First-principles data

amorphous Si3N4 with surface densities of 4.3 NH2 and 4.3 NH per nm², reaction Ru(tmm)(CO)3 → Ru(tmm)(CO)2* + CO (Ru(tmm)(CO)3 = tricarbonyl(trimethylenemethane)ruthenium) at a full inhibitor layer of pinacolborane (bound by HBpin + H* → BC6H12O2* + H2; 1.7 per nm²), less one molecule per cell,, 1.16 nm² periodic slab model; r²SCAN+rVV10 (remark: an unconfirmed saddle; one patch of a glass that a learned potential made; the slab has a lower form); Bader partial charge on the reacting N atom in the transition-state structure: -1.55 e; Bader partial charge on the reacting Ru atom in the transition-state structure: 0.87 e; Bader partial charge on the reacting C atom in the transition-state structure: 1.08 e